Simulation summary

Calculations on Pd₃PtGe₄ (Pm) with r²SCAN yield an energy of formation of -0.5 eV per atom.

Calculations on H₂Ca₂O₃ (P-3m1) (+1.6% uniaxial deformation along [11-20]) with HLE17 yield a calculated smallest direct gap of 5.414 eV.

Calculations on Ni₃CoV₃Si₅ (R3m) with r²SCAN yield a density of states within about 0.4 eV of the Fermi level of 0.340 states/eV per atom, a spin polarisation near the Fermi level of -0.12 % and a largest spin moment on one atom of 1.030 μB.

Calculations on ordered Hg₀.₄Cd₀.₆Te (R3m) (under biaxial strain of +1% in the (11-20) plane) with SOGGA yield an energy relative to the unstrained cell of 1.217 meV/atom and a mean in-plane stress, positive in tension of 0.651 GPa.

With r2SCAN+D4, we obtain for Zn₅MgS₄Se₂ (P3m1) (at a pressure of 4 GPa) a hole mass (harmonic mean over directions) of 0.457 m_e.

Calculations on RhZnSi₂ (P4/nmm) (+4.5% uniaxial deformation along [010]) with PBEsol yield a density of states within about 0.2 eV of the Fermi level of 0.303 states/eV per atom and a uniaxial stress, positive in tension of 3.018 GPa.

With PBEsol, we obtain for AlCuAg₂Se₄ (I-4) (+2.4% uniaxial deformation along [001]) a volume of 23 Å³ per atom.

With rev-vdW-DF2, we obtain for CrPTe₃ (C2/m) (under biaxial strain of +2% in the (001) plane) a longest distance from Cr to its first shell of neighbours of 2.732 Å and a strain normal to the (001) plane of -2.082 %.

Calculations on TiVMo2O6 (R3) (-2% uniaxial strain along [0001]) with HSE06 (remark: doubtful) yield a calculated band gap of 0.0 eV.

Calculations on Mn₂BeMgTe₄ (Cm) (uniaxially strained by +4.5% along [010], zero transverse strain) with PBEsol yield a hole mass (harmonic mean over directions) of 1.055 m_e, a largest spin moment on one atom of 4.189 μB, an energy relative to the unstrained cell of 10.30 meV/atom and a uniaxial stress, positive in tension of 2.545 GPa.

Calculations on ordered Rb₀.₅K₀.₅Br₀.₅I₀.₅ (P4/mmm) with LDA yield a mean electron mass of 0.33 electron masses.

Calculations on CsCN₅O₂ (Cc) with PBEsol yield a volume of 17 Å³ per atom.